Calculated properties

Calculations on tetragonal SnZn11 [I41/amd, No. 141] with DFT-r2SCAN yield a ratio of absorption cross-section to particle volume for a small sphere suspended in water at wavelengths of 400 to 700 nm of 4.6 μm²/μm³ and a ratio of absorption cross-section to particle volume for a small sphere suspended in water at wavelengths of 700 to 1350 nm of 1.4 μm²/μm³.
Calculations on MgIn4SnSe8 [R3m] with r2SCAN+rVV10 yield a NN Mg–Se separation of 2.57 angstrom, a NN In–Se separation of 2.61 angstrom and a NN Sn–Se separation of 2.86 angstrom.
Calculations on monoclinic F6Sn2Sr [C2/c, No. 15] with DFT-r2SCAN yield a ⟨V_Bader⟩(Sr) of 16.7 Å3, a ⟨V_Bader⟩(Sn) of 23.9 Å3 and a ⟨V_Bader⟩(F) of 14.8 Å3.
Calculations on Hg2IrF8 [C2/m] with DFT-r2SCAN yield a conduction-band effective mass at 17° from [10−1] of 20 m0, a conduction-band effective mass at 23° from [101] of 26 m0 and an electron effective mass m_e* along the b direction of 44 m0.